With DFT-PBEsol, we obtain for Ni replacing Ga in Ga<sub>2</sub>SiO<sub>5</sub> in Cmcm (with 12.5% nickel) a total spin moment per cell of 1 μB and a maximum atom-resolved spin moment of 0.700 μB. With DFT-PBEsol, we obtain for Ca replacing Lu in Lu<sub>2</sub>C<sub>3</sub>N<sub>6</sub> in R-3c (1-in-8 replacement) a total spin moment per cell of 0.998 μB and a maximum atom-resolved spin moment of 0.038 μB. Calculations on neutral interstitial Ba in BaPbOsO<sub>6</sub> in P312 (periodic cell with 27 atoms) with DFT-PBEsol yield a total spin moment per cell of 1.999 μB and a maximum atom-resolved spin moment of 0.436 μB. Calculations on a neutral Ge vacancy in Co2GaGe in Fm-3m (32-atom cell) with DFT-PBEsol (remark: doubtful) yield a total spin moment per cell of 6.704 μB.